Computed values

## ordered YMg1.5Zn1.5 [R3m]
r2SCAN meta-GGA results
cell volume per atom: 20.6 Å3/atom

## Zn3Ir2Ca3 [Pnma]
r2SCAN meta-GGA results
cell volume per atom: 21.2 Å3/atom

## CrCa7N6 [Pbcn]
r2SCAN meta-GGA results
cell volume per atom: 15.6 Å3/atom

## C15H13ClO5 [P-1]
r2SCAN+rVV10 results
cell volume per atom: 9.6 Å3/atom

## HfSc2YS6 [R3]
r2SCAN meta-GGA results
cell volume per atom: 22.1 Å3/atom

## C13H19NO3 [P-1]
r2SCAN+rVV10 results
cell volume per atom: 7.8 Å3/atom

## Ca2Pt5Au5 [Pmmm]
r2SCAN meta-GGA results
cell volume per atom: 19.3 Å3/atom

## AgAl2O7B2 [C2]
r2SCAN meta-GGA results
cell volume per atom: 12.8 Å3/atom